Computed values

Compound  Symmetry  Case  Theory  Anharmonic fundamental frequency in the independent-mode approximation [cm-1]  First-overtone band position including anharmonicity [cm-1]  Anharmonic fundamental frequency with H replaced by D [cm-1]  Anharmonic isotopic frequency ratio ν_H/ν_D  Relative anharmonic correction to the harmonic frequency [%]
molybdenite (MoS2)  P6_3/mmc, hexagonal  Se incorporated on the S sublattice paired with a H interstitial defect (Se_S–H_i), 2H polytype, at the measured lattice, charge +1, C3v symmetry, local vibrational mode: the highest of 2, mainly a stretch of S-H  r²SCAN  2310  4463  1690  1.367  -6.1
cubic BAs  F-43m  vacancy of As next to interstitial H, charge +1, C3v symmetry, local vibrational mode: the highest of 3 found about its light atoms, mainly a stretch of B-H  r²SCAN  2333  4507  1745  1.337  -5.5